First-principles data

formula; case; functional; remark; result
EtOH adsorbed on β-Si3N4(0001) with 6.0 Cl and 6.0 NH per nm²; 0.67 intact molecules per nm²; HSE06-D3//r2SCAN+rVV10; "not checked against measurements; at best metastable, as a reacted form is lower in r2SCAN+rVV10"; E_ads (negative for stable adsorption) -0.27 eV
BH3 adsorbed on the Mo(321) surface precovered with 7.2 × 10^14 Br atoms/cm²; 1.11 nm² of surface per periodic cell; RPBE//rev-vdW-DF2; the same calculation in rev-vdW-DF2 missed its lab check on clean surfaces; "adsorption energy (negative values indicate binding) -1.67 eV; change in adsorption energy relative to the clean surface (positive = weaker binding) 0.61 eV"
HCHO on Ir(111) in the presence of preadsorbed Cp (1.9 × 10¹⁴ cm⁻²); 1.61 nm² of surface per periodic cell; RPBE//rev-vdW-DF2; "the same calculation in rev-vdW-DF2 missed its lab check on clean surfaces; the layer has a lower arrangement that the search missed"; adsorption energy (negative values indicate binding) -0.12 eV
Al(CH3CH(CH2)CH3)2(CH2CHCH2) adsorbed on Al-terminated Ni2Al3(10-11); -; RPBE//rev-vdW-DF2; "the same calculation in rev-vdW-DF2 missed its lab check; some starts fell apart, so it may be short-lived"; "adsorption energy (negative values indicate binding) -0.79 eV; formation energy w.r.t. Al(s) + CH4(g) + H2(g) 9.34 eV"
H2 adsorbed on Al-terminated Al3Ta(110) precovered with 3.6 N(CH3)2 per nm²; 1.4 nm² cell; optB88-vdW//rev-vdW-DF2; the same calculation in rev-vdW-DF2 missed its lab check on clean surfaces; "adsorption energy (negative values indicate binding) -0.10 eV; change in adsorption energy relative to the clean surface (positive = weaker binding) -0.03 eV"
Rh(hfac)(CO)2 adsorbed on Rh(111) precovered with 15.9 Zn per nm²; 1.57 nm² cell, hfac: hexafluoroacetylacetonate; RPBE//rev-vdW-DF2; the same calculation in rev-vdW-DF2 missed its lab check on clean surfaces; "adsorption energy (negative values indicate binding) 1.28 eV; change in adsorption energy relative to the clean surface (positive = weaker binding) 1.69 eV"
SiH2(NHtBu)2 adsorbed on bare Pt(111); 0.60 intact molecules per nm²; rev-vdW-DF2; "the same calculation in r2SCAN+rVV10 missed its lab check; at best metastable, as a reacted form is lower in r2SCAN+rVV10"; E_ads (negative for stable adsorption) -0.80 eV
acetylacetone (enol) adsorbed on Cu(100), with half a layer of Cl in fourfold hollows (c(2×2)); 0.99 intact molecules per nm²; r2SCAN+rVV10; not checked against measurements; E_ads (negative for stable adsorption) -0.46 eV
Cl2 adsorbed on Si(111), with one Cl on each top Si atom; coverage 0.87 per nm², intact; rev-vdW-DF2//r2SCAN+rVV10; not checked against measurements; E_ads (negative for stable adsorption) -0.15 eV
NO adsorbed on the clean Cu2O(111) surface; 0.81 intact molecules per nm²; ωB97M-V//r2SCAN+rVV10; "not checked against measurements; distant slab atoms move, so it may depend on the cell's size; the surface is metastable, as it has a lower form"; E_ads (negative for stable adsorption) -0.69 eV
WF6 adsorbed on fluorinated bixbyite In2O3(111) with 10.1 F per nm²; 0.56 intact molecules per nm²; rev-vdW-DF2//r2SCAN+rVV10; "not checked against measurements; one of several forms of this termination; a bond of the surface opens"; E_ads (negative for stable adsorption) -0.58 eV
adsorbed TaCl5 on an unsupported WSe2 monolayer; 0.66 intact molecules per nm²; RPBE-D3//r2SCAN+rVV10; not checked against measurements; E_ads (negative for stable adsorption) -0.58 eV
cyclic adsorbate CH(SiH3)CHCHCHCH on the Si termination of HfSi(210) (lattice constants a > c > b); -; optB88-vdW//rev-vdW-DF2; the same calculation in rev-vdW-DF2 missed its lab check; "adsorption energy (negative values indicate binding) -1.88 eV; E_f [SiH4(g)/CH4(g)/H2(g) reference] 4.09 eV"
adsorbed AlI3 on an Al3Sc(111) surface terminated by aluminum and scandium and already carrying 2.5 acetylacetonate ligands per square nanometer; 2.03 nm² cell, acac: acetylacetonate; r2SCAN+rVV10//rev-vdW-DF2; "the same calculation in rev-vdW-DF2 missed its lab check on clean surfaces; the layer rearranges into a higher form than its reference, and a lower one may exist; an adsorbed state may be short-lived"; adsorption energy (negative values indicate binding) -1.66 eV
HCOOH adsorbed on the clean Ni(111) surface; 1.20 intact molecules per nm²; rev-vdW-DF2; the same calculation in r2SCAN+rVV10 missed its lab check; E_ads (negative for stable adsorption) -0.67 eV
BCl3 adsorbed on bare Ag(111); coverage 0.87 per nm², intact; rev-vdW-DF2; the same calculation in r2SCAN+rVV10 missed its lab check; E_ads (negative for stable adsorption) -0.34 eV
SiH4 adsorbed on Si-terminated CoSi2(111) precovered with 0.7 iPr-dad per nm²; 1.49 nm² cell, iPr-dad: 1,4-diisopropyl-1,4-diazabutadiene; rev-vdW-DF2; this method missed its lab check on clean surfaces; adsorption energy (negative values indicate binding) -0.27 eV
GaMe3 adsorbed on bare Ge(111), with adatoms and rest atoms (2×2); 0.60 intact molecules per nm²; r2SCAN+rVV10; "this method missed its lab check; at best metastable, as a reacted form is lower in r2SCAN+rVV10"; E_ads (negative for stable adsorption) -0.85 eV
EtOH adsorbed on α-cristobalite SiO2(101) with 4.9 OCH3 per nm²; 0.61 intact molecules per nm²; rev-vdW-DF2//r2SCAN+rVV10; "not checked against measurements; distant slab atoms move, so it may depend on the cell's size"; E_ads (negative for stable adsorption) -0.44 eV
ZnEt2 adsorbed on bare α-Al2O3(1-102); 0.82 intact molecules per nm²; HSE06-D3//r2SCAN+rVV10; not checked against measurements; E_ads (negative for stable adsorption) -1.79 eV
ZrCp(NMe2)3 adsorbed on bare hexagonal La2O3(0001); coverage 0.83 per nm², intact; r2SCAN+rVV10; not checked against measurements; E_ads (negative for stable adsorption) -2.36 eV
CH3CN_ad on the CoAl(110) facet terminated by both Al and Co in the presence of 14.3 preadsorbed aluminum atoms per nm²; 0.91 nm² of surface per periodic cell; rev-vdW-DF2; this method missed its lab check on clean surfaces; "adsorption energy (negative values indicate binding) -1.39 eV; change in adsorption energy relative to the clean surface (positive = weaker binding) 0.78 eV"
EtSH adsorbed on AlN(10-10), with one OH on each top Al and one H on each top N; 1.08 intact molecules per nm²; HSE06-D3//r2SCAN+rVV10; "not checked against measurements; the surface is metastable, as it has a lower form"; E_ads (negative for stable adsorption) -0.51 eV
hexafluoroacetylacetone (enol) adsorbed on hydroxylated monoclinic HfO2(-111), with 2.3 terminal OH, 2.3 bridging OH and 2.3 H2O per nm²; coverage 0.76 per nm², intact; ωB97M-V//r2SCAN+rVV10; "not checked against measurements; at best metastable, as a reacted form is lower in r2SCAN+rVV10; a bond of the surface opens"; E_ads (negative for stable adsorption) -0.99 eV